With r2SCAN, we obtain for tetragonal AgCl2Cs(100) surface (5.0 Å thick) an electron affinity of 2.5 eV.
With HSE06, we obtain for neutral H in an interstitial position in Ba6N6OOs2 in R-3, rhombohedral (30-atom supercell) a net spin moment of the cell of 5.002 μB and a largest spin moment on one atom of 0.491 μB.
Calculations on a freestanding sheet of Hf2S4Se2Zr in Cm, monoclinic (1L nanosheet) with HISS+SOC yield an ionization potential of 6.8 eV.
Calculations on Al5IrNi2Rh2(110) surface in P4/mmm, tetragonal (6.2 Å thick) with SG4 (remark: doubtful: it includes the strain energy of another functional's geometry) yield a surface energy of 2.0 J/m².
With HSE06, we obtain for the neutral Rh vacancy (site 2 of 2) in BaRh2Si9 in P-1, triclinic (relative to the pure elements, supercell of 48 atoms) (remark: doubtful: it includes the strain energy of another functional's geometry) a formation energy of 5.4 eV.
Calculations on Hf4NO(001) surface in P2_1/c, monoclinic (14.0 Å thick) with r2SCAN yield a mean distance to the nearest neighbour of 2.194 Å, a distance between the film's outermost nuclei of 12.76 Å and a shortest distance between two atoms of 2.074 Å.
With r2SCAN, we obtain for Fe5Ni5Pt2 in C2/m, monoclinic (remark: doubtful: it includes the strain energy of another functional's geometry) a formation energy of -0.1 eV per atom.
With r2SCAN, we obtain for a sheet of HfTeSe4 an ionization potential of 5.8 eV.